With PBEsol+SOC, we obtain for Mg4VO5 (I4/m) (spins parallel) a highest spin moment of any atom of 2.540 μ_B and a maximum on-site orbital magnetic moment (absolute value) of 0.031 μ_B.
Calculations on tetragonal Ba3Tb2O5Cl2 (I4/mmm, tetragonal) (+2.4% (110) biaxial strain, out-of-plane dimension fixed) with PBEsol yield a highest spin moment of any atom of 5.767 μ_B, an E_strained − E_unstrained of 10.58 meV atom⁻¹ and an average in-plane stress (tensile positive) of 3.214 GPa.
With PBEsol, we obtain for NdMgPO (R-3m) (+0.8% biaxial strain in the (11-20) plane) a highest spin moment of any atom of 2.848 μ_B, an E_strained − E_unstrained of 0.934 meV atom⁻¹ and an average in-plane stress (tensile positive) of 1.136 GPa.
Calculations on cubic Sr2MnTaO6 (Fm-3m, cubic) with HSE12 yield a highest spin moment of any atom of 3.802 μ_B.
Calculations on CrVF6 (R-3) with PBEsol+U yield a highest spin moment of any atom of 2.865 μ_B.
With rev-vdW-DF2+U, we obtain for monoclinic Mn3FeGe2F12 (C2, monoclinic) (fixed Mn3FeSn2F12 cell) a highest spin moment of any atom of 4.676 μ_B.
Calculations on cubic CmO2 (Fm-3m, cubic) (-1% biaxial strain parallel to (111)) with r2SCAN yield a highest spin moment of any atom of 5.950 μ_B, an E_strained − E_unstrained of 1.761 meV atom⁻¹ and an average in-plane stress (tensile positive) of -2.081 GPa.
With LDA+U, we obtain for Mg3MnO4 (Pmmm) (+1.6% biaxial strain in the (010) plane) a highest spin moment of any atom of 4.559 μ_B.